Compound; Space group; Case; Theory; Remark; Result
NiPt2PdGe2; P3m1; (11-20) surface, 6.0 Å film; DFT-HSE06; -; D(E) averaged from about 0.2 eV below to about 0.2 eV above EF 0.469 states/eV per atom
Bi2Rh2Y; Pmmn; (010) surface, 4.7 Å film; TM; doubtful; D(E) averaged from about 0.2 eV below to about 0.2 eV above EF 0.647 states/eV per atom
Ga6CrLa2; Fm-3m; (110) surface, 9.4 Å film; DFT-PBEsol; not the ground state; "D(E) averaged from about 0.2 eV below to about 0.2 eV above EF 0.608 states/eV per atom; spin polarisation in the vicinity of the Fermi level 5.61 %; maximum local spin moment 3.260 μ_B"
Fe5Zn; Cmmm; (010) surface, 5.9 Å film; MS-PBEl; -; "D(E) averaged from about 0.2 eV below to about 0.2 eV above EF 0.908 states/eV per atom; spin polarisation in the vicinity of the Fermi level -63.44 %; maximum local spin moment 2.830 μ_B"
Zn3WZr4; P4/mmm; (110) surface, 9.5 Å film; HSEsol; -; D(E) averaged from about 0.2 eV below to about 0.2 eV above EF 0.652 states/eV per atom
Ru2WV3; Cmmm; (010) surface, 19.1 Å film; optPBE-vdW; -; D(E) averaged from about 0.2 eV below to about 0.2 eV above EF 0.831 states/eV per atom
IrRu3; Pmmn; -; DFT (LDA); -; D(E) averaged from about 0.2 eV below to about 0.2 eV above EF 0.829 states/eV per atom
Y4BiTe3; I4/mmm; (100) surface, 9.2 Å film; DFT-PBEsol; doubtful; D(E) averaged from about 0.2 eV below to about 0.2 eV above EF 0.468 states/eV per atom
Ti7HfN4; Imm2; (010) surface, 3.5 Å film; DFT-r2SCAN; -; D(E) averaged from about 0.2 eV below to about 0.2 eV above EF 0.850 states/eV per atom
In2AsSb; C2/m; -; DFT (LDA); -; D(E) averaged from about 0.2 eV below to about 0.2 eV above EF 0.558 states/eV per atom
HfZr2; P6/mmm; (10-10) surface, 12.9 Å film; DFT-r2SCAN; -; D(E) averaged from about 0.2 eV below to about 0.2 eV above EF 0.927 states/eV per atom
Ni2PtCo2; I4/mmm; (110) surface, 7.3 Å film; HSE03; doubtful: the run may have ended in a false, metastable or unconverged electronic or spin state; "D(E) averaged from about 0.2 eV below to about 0.2 eV above EF 0.225 states/eV per atom; spin polarisation in the vicinity of the Fermi level 17.83 %; maximum local spin moment 2.307 μ_B"
ReMoTiS6; Cm; 2D slab, 1 layer; DFT (LDA); -; D(E) averaged from about 0.2 eV below to about 0.2 eV above EF 0.229 states/eV per atom
Fe6PtNi2; C2/m; (001) surface, 10.5 Å film; DFT-HSE06; -; "D(E) averaged from about 0.2 eV below to about 0.2 eV above EF 0.323 states/eV per atom; spin polarisation in the vicinity of the Fermi level -12.31 %; maximum local spin moment 3.280 μ_B"
CuAgMg4; I422; (100) surface, 16.2 Å film; DFT (LDA); -; D(E) averaged from about 0.2 eV below to about 0.2 eV above EF 0.404 states/eV per atom
YTe2; -; film with its surfaces parallel to the (100) planes, about 11 Å thick; DFT (LDA); doubtful; D(E) averaged from about 0.2 eV below to about 0.2 eV above EF 0.408 states/eV per atom
Sc6Mg2N; Fm-3m; (111) surface, 20.9 Å film; DFT-r2SCAN; -; D(E) averaged from about 0.2 eV below to about 0.2 eV above EF 0.984 states/eV per atom
Cu8Si; I4/mmm; (100) surface, 15.0 Å film; DFT-PBEsol; -; D(E) averaged from about 0.2 eV below to about 0.2 eV above EF 0.304 states/eV per atom
Mn2GeO4; -; (010) film, about 14 Å thick, with Zn for the outermost Mn; DFT-PBEsol; -; "D(E) averaged from about 0.2 eV below to about 0.2 eV above EF 0.083 states/eV per atom; spin polarisation in the vicinity of the Fermi level 57.38 %; maximum local spin moment 4.162 μ_B"
AgNiPt2; -; film with its surfaces parallel to the (11-20) planes, about 8 Å thick, with Au for the outermost Ag; DFT-HSE06; -; "D(E) averaged from about 0.2 eV below to about 0.2 eV above EF 0.290 states/eV per atom; spin polarisation in the vicinity of the Fermi level -23.70 %; maximum local spin moment 1.448 μ_B"
PdRhAs; -; film with its surfaces parallel to the (100) planes, about 8 Å thick (on the ordered crystal's own axes), with Cu for the outermost Rh; DFT-HSE06; -; D(E) averaged from about 0.2 eV below to about 0.2 eV above EF 0.373 states/eV per atom
Zn4CuAu2; R-3m; (0001) surface, 6.8 Å film; DFT-PBEsol; doubtful; D(E) averaged from about 0.2 eV below to about 0.2 eV above EF 0.285 states/eV per atom
ScTe (scandium monotelluride); P4/nmm; (110) surface, 5.6 Å film; DFT-HSE06; -; D(E) averaged from about 0.2 eV below to about 0.2 eV above EF 0.426 states/eV per atom
Zn3Fe4; I4/mmm; -; DFT-HSE06; -; "D(E) averaged from about 0.2 eV below to about 0.2 eV above EF 0.358 states/eV per atom; spin polarisation in the vicinity of the Fermi level -35.55 %; maximum local spin moment 2.955 μ_B"